Computed values

Task: estimate the HSE06 at r²SCAN's lattice result for an oxygen monovacancy adjacent to nitrogen on the oxygen site in rutile SnO₂ (P4₂/mnm) (charge +1, Cs but nearly C2v symmetry).
Answer: average distance between the defect N atom and 2 neighboring Sn atoms 1.974 angstrom